compound	symmetry	method	result
BaSc2(P2O7)2	P-1	r²SCAN	modulus of the scandium nuclear quadrupole coupling e²Qq/h 4.70 MHz; Sc NQR frequency ν_NQR (highest line) 0.955 MHz
Y-Mg-Zn compound Y₃Mg₂Zn₂	C2/m	r²SCAN	modulus of the zinc nuclear quadrupole coupling e²Qq/h 5.48 MHz; Zn NQR frequency ν_NQR (highest line) 1.56 MHz
La-Mg-Pd compound LaMg₁₁Pd	C2/m	r²SCAN	modulus of the palladium nuclear quadrupole coupling e²Qq/h 48.2 MHz; Pd NQR frequency ν_NQR (highest line) 13.4 MHz
Tm-Pd-Zn compound TmPdZn	Pnma	r²SCAN	modulus of the zinc nuclear quadrupole coupling e²Qq/h 8.32 MHz; Zn NQR frequency ν_NQR (highest line) 2.48 MHz